Computed values

* FeRh3Al2 [P4/mmm], -3% uniaxial strain along [100]: r2SCAN meta-GGA volume 13.1 Å³/atom
* GeHfTi [P4/nmm, No. 129]: DFT (PBEsol) volume 17.8 Å³/atom
* NiGaF6 [R-3]: DFT (PBEsol) (remark: doubtful) volume 11.2 Å³/atom
* HfZr2N [C2]: HSE12s volume 17.9 Å³/atom
* BTe [P-3m1, No. 164]: DFT-LDA volume 20.6 Å³/atom
* WC-type SeZr: GFN1-xTB (tight binding) volume 22.3 Å³/atom
* Sn3BiSbSe6 [P312]: r2SCAN-L volume 29.6 Å³/atom
* Mg3S4Se2Sn3 [P3m1, No. 156]: PET-OMat-S (machine-learned potential) volume 22.2 Å³/atom